r2SCAN run on Nb7Ge [C2/m] finished: crystallographic density D_x = 8.51 g/cm³, energy above the convex hull of competing phases = 87 meV atom⁻¹, atomization energy per atom = 6.22 eV atom⁻¹, density of states at the Fermi level = 0.90 per eV per atom
r2SCAN+U+rVV10 run on Cr2SnSe5 [Cmc2_1, No. 36] finished: crystallographic density D_x = 5.62 g/cm³, energy above the convex hull of competing phases = 8 meV atom⁻¹
r2SCAN run on InGa2AlO6 [P6_3/mcm, No. 193] finished: crystallographic density D_x = 5.56 g/cm³, energy above the convex hull of competing phases = 183 meV atom⁻¹, atomization energy per atom = 5.02 eV atom⁻¹
r2SCAN+U run on Y2MgSiO6 [Cmc21] finished: crystallographic density D_x = 4.24 g/cm³